crystal & symmetry & functional & remark & electron effective mass [m_0] \\
\hline
LuScO3 & C2/m & DFT-PBE & doubtful & 1.87 \\